DFT results

r2SCAN meta-GGA run on Sr4N2BrI (space group R-3m) (remark: without LO-TO splitting) finished: highest zone-center phonon = 427 cm⁻¹
r2SCAN meta-GGA run on K2 Pb1 S1 Te1 (space group P21/m), +2.4% shear strain between [100] and [010] (remark: without LO-TO splitting) finished: highest zone-center phonon = 290 cm⁻¹
r2SCAN meta-GGA run on Al1 Cu2 Ga1 Se4 (space group I-4), +5.4% shear strain between [110] and [001] (remark: without LO-TO splitting) finished: highest zone-center phonon = 356 cm⁻¹
PET-OMat-S (machine-learned potential) run on As1 In4 P2 Sb1 (space group P3m1) (remark: without LO-TO splitting) finished: highest zone-center phonon = 294 cm⁻¹